| Crystal | Space group | Case | Method | Remark | Result |
|---|---|---|---|---|---|
| BaLaTi₂N₅ | P4/mmm | - | DFT (r2SCAN) | - | density of states within about 0.2 eV of the Fermi level 0.587 states/eV per atom |
| MoPtGa | Cmmm | +1% strain applied along the [100] axis | DFT (PBEsol) | - | density of states within about 0.2 eV of the Fermi level 0.626 states/eV per atom; energy relative to the unstrained cell 0.509 meV/atom; uniaxial stress, positive in tension 0.724 GPa |
| HfZrNi₂Au | Cmmm | (001) plane strained biaxially by +1% | BEEF-vdW | doubtful | density of states within about 0.2 eV of the Fermi level 0.662 states/eV per atom |
| CdCu₃O₄ | R-3m | - | DFT (PBEsol) | - | density of states within about 0.2 eV of the Fermi level 0.675 states/eV per atom |
| TaW₆Ru | P4/mmm | - | DFT (r2SCAN) | - | density of states within about 0.2 eV of the Fermi level 0.660 states/eV per atom; shear modulus (Hill average) 131.8 GPa; Young's modulus (Hill average) 345.3 GPa; elastic constant C11 478.3 GPa; elastic constant C12 218.5 GPa; elastic constant C13 213.6 GPa |
| Ta3Pt2 | I4/mmm | on the lattice of Ta3Au2 | DFT (r2SCAN) | - | density of states within about 0.2 eV of the Fermi level 0.720 states/eV per atom |
| Al₂GaP₂As | I4mm | - | DFT (r2SCAN) | - | density of states within about 0.2 eV of the Fermi level 0.384 states/eV per atom |
| Ta₃W₃Mo₂ | Immm | -2.4% strain applied along the [001] axis | WC | - | density of states within about 0.2 eV of the Fermi level 0.480 states/eV per atom |
| VNbMoRu₃ | P4mm | - | DFT (r2SCAN) | - | density of states within about 0.2 eV of the Fermi level 0.896 states/eV per atom |
| ordered HfSi₀.₅Ge₀.₅ | Fm-3m | at p = 12 GPa | SCAN | - | density of states within about 0.2 eV of the Fermi level 1.032 states/eV per atom; mean Fermi velocity 3.961 10⁵ m/s |
| Ir₂AgCu₃Al₂ | R3m | in the unit cell of Ni₂AgCu₃Al₂ | DFT (PBEsol) | - | density of states within about 0.2 eV of the Fermi level 0.417 states/eV per atom |
| LaRhSi₂ | Cmcm | +1% strain applied along the [010] axis | DFT (r2SCAN) | - | density of states within about 0.2 eV of the Fermi level 0.507 states/eV per atom; energy relative to the unstrained cell 0.770 meV/atom; uniaxial stress, positive in tension 1.435 GPa |
| Pd₅Ni₄ | Immm | +2% strain applied along the [100] axis | DFT (r2SCAN) | - | density of states within about 0.2 eV of the Fermi level 0.902 states/eV per atom; spin polarisation near the Fermi level -70.81 %; largest spin moment on one atom 1.015 μB; energy relative to the unstrained cell 2.110 meV/atom; uniaxial stress, positive in tension 2.639 GPa |
| AlAsS₂ | P2/c | at p = 3 GPa | vdW-DF3-opt2 | - | density of states within about 0.2 eV of the Fermi level 0.162 states/eV per atom |
| PuSe₂ | P4/nmm | (001) plane strained biaxially by +0.5% | hybrid DFT (HSE06) | - | density of states within about 0.2 eV of the Fermi level 0.160 states/eV per atom; spin polarisation near the Fermi level 20.88 %; largest spin moment on one atom 4.781 μB |
| TiNiCu₂ | P2₁/m | +1% biaxial strain in (001), no Poisson relaxation | DFT (r2SCAN) | - | density of states within about 0.2 eV of the Fermi level 0.602 states/eV per atom; energy relative to the unstrained cell 2.884 meV/atom; mean in-plane stress, positive in tension 3.625 GPa |
| SrPtPb | P6₃/mmc | - | DFT (r2SCAN) | - | density of states within about 0.2 eV of the Fermi level 0.462 states/eV per atom; energy relative to the P213 structure -5.81 meV/atom |
| LuAg₄ | I4/m | - | HSE03 | - | density of states within about 0.2 eV of the Fermi level 0.289 states/eV per atom |
| CaTcF₆ | Fm-3m | - | DFT (r2SCAN) | doubtful: the average over energy may be far from the value at the Fermi level itself, and can even change the other way | density of states within about 0.2 eV of the Fermi level 1.928 states/eV per atom |
| PdCoNiAuIn6 | Pm | +1.5% biaxial strain in the (001) plane | TM | - | density of states within about 0.2 eV of the Fermi level 0.359 states/eV per atom |
| HfVS₃Te | P3m1 | (0001) plane strained biaxially by +1.5% | DFT-LDA | - | density of states within about 0.2 eV of the Fermi level 0.465 states/eV per atom; spin polarisation near the Fermi level 75.63 %; largest spin moment on one atom 1.150 μB |
| Sc₄FeAl₃ | P4/mmm | +2.4% biaxial strain in (001), no Poisson relaxation | OFR2 | - | density of states within about 0.2 eV of the Fermi level 0.355 states/eV per atom; mean in-plane stress, positive in tension 4.626 GPa |
| Mo₂PtCo₅ | Amm2 | - | DFT (r2SCAN) | - | density of states within about 0.2 eV of the Fermi level 0.635 states/eV per atom; spin polarisation near the Fermi level 21.18 %; largest spin moment on one atom 1.051 μB |
| V₄Re₃ | R-3m | - | DFT (r2SCAN) | - | density of states within about 0.2 eV of the Fermi level 0.439 states/eV per atom |
| ZrCdAl₂ | P4/mmm | - | hybrid DFT (HSE06) | - | density of states within about 0.2 eV of the Fermi level 0.214 states/eV per atom; mean Fermi velocity 9.509 10⁵ m/s; shear modulus (Hill average) 70.54 GPa; Young's modulus (Hill average) 172.1 GPa; elastic constant C11 192.9 GPa; elastic constant C12 63.62 GPa |
| ordered In₀.₅Al₀.₅P₀.₅Sb₀.₅ | P2₁/m | (001) plane strained biaxially by -1% | DFT (r2SCAN) | - | density of states within about 0.2 eV of the Fermi level 0.280 states/eV per atom; energy relative to the unstrained cell 1.550 meV/atom; mean in-plane stress, positive in tension -1.093 GPa |
| white tin (Sn) | - | - | AM05 | - | density of states within about 0.2 eV of the Fermi level 0.483 states/eV per atom; mean Fermi velocity 12.59 10⁵ m/s |
| Pb₃SiC | Cm | - | DFT (r2SCAN) | - | density of states within about 0.2 eV of the Fermi level 0.234 states/eV per atom |
| TiSnN₂H₂ | P4mm | - | TASK | - | density of states within about 0.2 eV of the Fermi level 0.191 states/eV per atom |
| Mg2Hg2S3Se | R-3m | on the lattice of Mg2Sn2S3Se | DFT (PBEsol) | - | density of states within about 0.2 eV of the Fermi level 0.231 states/eV per atom |
| RaFe₂Bi₂ | I4/mmm | - | DFT (PBEsol) | - | density of states within about 0.2 eV of the Fermi level 0.533 states/eV per atom; spin polarisation near the Fermi level 15.52 %; largest spin moment on one atom 2.503 μB; orbital moment of the most magnetic element 0.123 μB |
| La₂Pt₃Hg₃ | Amm2 | - | DFT-LDA | - | density of states within about 0.2 eV of the Fermi level 0.521 states/eV per atom |